SiH4* + Cl* → SiH3* + HCl* on Si-terminated CoSi2(111) with a Cl precoverage of 9.9 per nm², A = 1.12 nm² | rev-vdW-DF2 (remark: the layer has a lower arrangement that the search missed; the barrier may be too high, as the path starts above the reactants' lowest state; the surface itself rearranges; the layer rearranges into a higher form than its reference, and a lower one may exist; may include a further rebuilding of the surface) | length of the breaking Si-H bond in the transition state 1.87 Å | H···Cl distance in the TS geometry (bond making) 1.53 Å | magnitude of the imaginary frequency at the transition state in the rigid-slab approximation 602 cm-1 | q_ads(TS), net Bader charge -0.14 e | ΔE_ZPE‡ for the forward reaction -0.06 eV